Computed values

indium gallium germanide InGa₂Ge₃ (No. 8)
functional: r²SCAN
volume: 22.2 Å³ per atom

Mn-Cu compound Mn₃Cu (No. 221)
functional: r²SCAN
volume: 13.8 Å³ per atom